{"formula": "reaction Ru(Me-amd)2(CO)2(g) + 4 HCOOH(g) → Ru(s) + 4 HCN(g) + 10 CO(g) + 11 H2(g)", "case": "Me-amd: N,N'-dimethylacetamidinate", "xc": "rev-vdW-DF2", "remark": "this method missed its lab check, putting depositions too far uphill", "ΔEel for the reaction [eV]": 19.34, "Gibbs free energy of reaction at 200 °C and 1 bar partial pressure of each gas [eV]": 3.06, "Gibbs free energy of reaction at 300 °C and 1 bar partial pressure of each gas [eV]": 0.32, "Gibbs free energy of reaction at 400 °C and 1 bar partial pressure of each gas [eV]": -2.44}
{"formula": "reaction Ir(cod)Cp(g) + 1/2 chd(g) → Ir(s) + cod(g) + 1/2 C6H6(g) + CpH(g)", "case": "chd: 1,3-cyclohexadiene, cod: 1,5-cyclooctadiene", "xc": "r2SCAN+rVV10//rev-vdW-DF2", "remark": "this method missed its lab check, putting depositions too far uphill", "ΔEel for the reaction [eV]": -0.14, "Gibbs free energy of reaction at 200 °C and 1 bar partial pressure of each gas [eV]": -1.09, "Gibbs free energy of reaction at 300 °C and 1 bar partial pressure of each gas [eV]": -1.27, "Gibbs free energy of reaction at 400 °C and 1 bar partial pressure of each gas [eV]": -1.46}
{"formula": "reaction MoF6(g) + 2 (CH3)3CNH2(g) → Mo(s) + 2 CH3C(CH2)CH3(g) + N2(g) + 6 HF(g)", "xc": "RPBE//rev-vdW-DF2", "remark": "this method missed its lab check, putting depositions too far uphill", "ΔEel for the reaction [eV]": 3.45, "Gibbs free energy of reaction at 200 °C and 1 bar partial pressure of each gas [eV]": -1.21, "Gibbs free energy of reaction at 300 °C and 1 bar partial pressure of each gas [eV]": -2.09, "Gibbs free energy of reaction at 400 °C and 1 bar partial pressure of each gas [eV]": -2.97}
{"formula": "reaction Rh(EtCp)(cod)(g) + 9/4 CH3CH2OH(g) → Rh(s) + 9/4 CH2CO(g) + 15/2 C2H4(g)", "case": "cod: 1,5-cyclooctadiene", "xc": "optB88-vdW//rev-vdW-DF2", "remark": "this method missed its lab check, putting depositions too far uphill", "ΔEel for the reaction [eV]": 7.18, "Gibbs free energy of reaction at 200 °C and 1 bar partial pressure of each gas [eV]": 0.94, "Gibbs free energy of reaction at 300 °C and 1 bar partial pressure of each gas [eV]": -0.20, "Gibbs free energy of reaction at 400 °C and 1 bar partial pressure of each gas [eV]": -1.33}